- Zn5SSe2Te2 (space group Cm), neutral Se-on-Te antisite (site 1 of 2), 30-atom cell, from the pure elements: r²SCAN+D3(BJ)-ATM (remark: doubtful: it includes the strain energy of another functional's geometry) E_form -0.76 eV
- hexagonal TaMo3S8 (space group P-6m2), neutral hydrogen interstitial, 36-atom cell, μi = μi(pure element): optB86b-vdW (remark: doubtful: it includes the strain energy of another functional's geometry) E_form 1.40 eV
- triclinic Sn2SSe3 (space group P-1), neutral antisite sulfur on the selenium sublattice (site 2 of 3), 24-atom cell, μi = μi(pure element): rev-vdW-DF2 (remark: doubtful: it includes the strain energy of another functional's geometry) E_form -0.28 eV
- YSc3AlN5 (space group R3m), neutral Sc vacancy (site 2 of 3), 30-atom cell, from the pure elements: DFT-PBE E_form 8.95 eV
- hexagonal Mo3CrN4 (space group P-6m2), neutral molybdenum vacancy (site 2 of 2), 32-atom cell, μi = μi(pure element): DFT-PBE (remark: doubtful) E_form 0.36 eV
- trigonal Si2CGe (space group P3m1), neutral carbon self-interstitial, 32-atom cell, μi = μi(pure element): BLYP (remark: doubtful: it includes the strain energy of another functional's geometry) E_form 2.04 eV
- InGa3Sb4 (space group P-43m), neutral Sb vacancy, 32-atom cell, from the pure elements: PBE+D3(BJ) (remark: doubtful: it includes the strain energy of another functional's geometry) E_form 2.42 eV
- rhombohedral Be5O4S (space group R3m), neutral oxygen vacancy (site 3 of 4), 40-atom cell, μi = μi(pure element): DFT (LDA) (remark: doubtful: it includes the strain energy of another functional's geometry) E_form 8.08 eV
- trigonal HfZrSe4 (space group P-3m1), neutral zirconium vacancy, 36-atom cell, μi = μi(pure element): PBE+D3(BJ) E_form 7.39 eV
- rhombohedral TiHfCN (space group R3m), neutral titanium vacancy, 28-atom cell, μi = μi(pure element): PET-OMat-S (machine-learned potential) E_form 5.23 eV
- monoclinic NaLiC2 (space group C2), neutral hydrogen interstitial, 24-atom cell, μi = μi(pure element): DFT (r2SCAN) (remark: doubtful: it includes the strain energy of another functional's geometry) E_form 2.07 eV
- aurostibite (AuSb2), neutral antisite gold on the antimony sublattice, 24-atom host supercell, Au-rich regime: DFT-PBE E_form 0.47 eV
- orthorhombic PtSi (space group Pnma), neutral silicon vacancy, biaxially strained by -2% in the (001) plane, supercell of 32 atoms, platinum-rich: DFT-PBEsol E_form -0.91 eV
- hexagonal LaYCl6 (space group P-6), neutral lithium interstitial, 24-atom cell, μi = μi(pure element): DFT (LDA) (remark: doubtful: it includes the strain energy of another functional's geometry) E_form -0.20 eV
- monoclinic ScIn3Al2N6 (space group Cm), neutral antisite indium on the aluminum sublattice (site 2 of 2), 36-atom cell, μi = μi(pure element): PET-OMat-S+D3(BJ) (machine-learned potential) E_form 2.61 eV
- SnSiGe2 (space group Pmm2), neutral Li interstitial, 32-atom cell, from the pure elements: DFT-PBEsol (remark: doubtful) E_form -0.18 eV